Simulation summary

Crystal, Symmetry, System, Functional, Result
B₂Li₂Na₂O₅, Cmcm, -, r²SCAN, electron polaron coupling constant α 2.96; e⁻ polaron binding energy 202 meV; polaron mass for electrons 1.1 m₀; Fröhlich electron-phonon coupling parameter for holes 9.03; ⟨ħω_LO⟩ 65 meV
BaCoOS, Cmcm, at a temperature of 300 K, r²SCAN, "lattice contribution to the thermal conductivity along a within one grain of size 100 nm 2.5 W/m·K; single-grain lattice thermal conductivity κ_l (b axis, 100 nm grain) 1.8 W/m·K; κ_L along c in a single 100 nm grain 3.2 W/m·K"
Ba₃MnO₉Sn₂, P-3m1, -, r²SCAN+U, rms thermal displacement of O atoms parallel to c at 298 K 0.081 Å; √⟨u_⊥c²⟩ of O at 298 K 0.081 Å
Ag₂AlAsS₄, P1, -, r²SCAN, thin-film piezo coefficient e31f (max.) 0.30 C/m²; max. energy harvesting FoM 0.99 GPa
Mg2HgSe3, Cc, -, r²SCAN+rVV10, volume 26.9 A^3/atom
Ba₃BiO, Pm-3m, -, r²SCAN+rVV10, slope of ω(P) for the highest-energy phonon 11.6 cm-1/GPa; Grueneisen coefficient of the highest-lying vibrational mode 2.29; min. Grüneisen γ (modes ≥ 50 cm-1) 0.8; modulus of volume elasticity 43 GPa
Bi₂BrO₄Sm, P4/mmm, -, r²SCAN, average on-site harmonic force constant for samarium 197 N/m; average on-site harmonic force constant for bismuth 205 N/m; average on-site harmonic force constant for oxygen 149 N/m; average on-site harmonic force constant for bromine 33 N/m
BaH₂O₁₀V₂Zn₃, R-3m, electron transport, HSE06 + spin-orbit coupling, thermopower at 900 K for a doping level of 1e+18 cm⁻³ -798 uV/K; thermopower at 900 K for a doping level of 1e+19 cm⁻³ -599 uV/K; thermopower at 900 K for a doping level of 1e+20 cm⁻³ -401 uV/K; thermopower at 900 K for a doping level of 1e+21 cm⁻³ -202 uV/K